{"compound": "amorphous SiO2 with 4.1 OH per 100 Å² of surface", "system": "GaCl3 adsorbed, 1.45 nm² supercell", "method": "r²SCAN+rVV10", "remark": "one patch of a glass that a learned potential made; the slab has a lower form", "difference in cell dipole moment, after minus before adsorption (positive if its positive end points outward) [e Å]": -0.56, "zero-point vibrational energy correction to E_ads [eV]": 0.02, "molar entropy of adsorption (harmonic) at 250 °C and 1 bar [J/(mol K)]": -171}
{"compound": "NH2/NH-terminated amorphous Si3N4 (4.3 NH2/nm², 4.3 NH/nm²)", "system": "dicarbonyl(methylcyclopentadienyl)(nitrosyl)molybdenum adsorbed, 1.16 nm² supercell", "method": "r²SCAN+rVV10", "remark": "one patch of a glass that a learned potential made; the slab has a lower form", "difference in cell dipole moment, after minus before adsorption (positive if its positive end points outward) [e Å]": -0.31, "zero-point vibrational energy correction to E_ads [eV]": 0.02, "molar entropy of adsorption (harmonic) at 250 °C and 1 bar [J/(mol K)]": -194}
{"compound": "bare Cu(111)", "system": "H2 adsorbed on a full inhibitor layer of HCOOH (bound by HCOOH → CHO2* + ½ H2; 6.7 per nm²), 1.48 nm² cell", "method": "r²SCAN+rVV10", "difference in cell dipole moment, after minus before adsorption (positive if its positive end points outward) [e Å]": -0.03, "adsorption-induced work function change [eV]": 0.04, "zero-point vibrational energy correction to E_ads [eV]": 0.07, "molar entropy of adsorption (harmonic) at 250 °C and 1 bar [J/(mol K)]": -84}
{"compound": "amorphous Al2O3 with 7.2 OH per 100 Å² of surface", "system": "H2 adsorbed on a full inhibitor layer of pivalic acid (bound by tBuCOOH + OH* → C5H9O2* + H2O; 3.6 per nm²), 1.11 nm² supercell", "method": "r²SCAN+rVV10", "remark": "one patch of a glass that a learned potential made; the slab has a lower form", "difference in cell dipole moment, after minus before adsorption (positive if its positive end points outward) [e Å]": -0.01, "zero-point vibrational energy correction to E_ads [eV]": 0.03, "molar entropy of adsorption (harmonic) at 250 °C and 1 bar [J/(mol K)]": -56}